Simulation summary

Crystal  Case  Method  Remark  Length of the shortest bond formed by the S atom, with Ga, charge state 0 [Å]  Intrinsic atomic orbital (IAO) partial charge of S in charge state 0 [e]
an N dangling bond (backed by three Ga) with S in place of the N near the interface of Al2SiO5 on GaN(0001)  1.2 Å into the GaN from interface 2, the N face, (000-1), of GaN against Al2SiO5  HSE06 hybrid DFT  one site in one model  2.247  -0.18